DFT results

Calculations on a B1-MgO/B1-ZnO (110) superlattice (2/1 cation-layer stacking, stress-free) with HSE06 on r2SCAN+rVV10 geometries (remark: not checked against measurements) yield an energy with respect to 0.667 rock-salt MgO + 0.333 wurtzite ZnO of 80.7 meV per formula unit.